| crystal | method | remark | rate per path of hopping along the step's foot (100 °C) [s⁻¹] | rate per path of hopping along the step's foot (250 °C) [s⁻¹] | rate per path of hopping along the step's foot (400 °C) [s⁻¹] |
|---|---|---|---|---|---|
| isolated In adatom at the A-type step (square microfacet) of Co(0001) | transition-state theory on r²SCAN+rVV10 with RPBE's prefactor | this method missed its lab check on barriers; only a scale, as the barrier is under 3 kT | 1.2e+11 | 2.4e+11 | 3.5e+11 |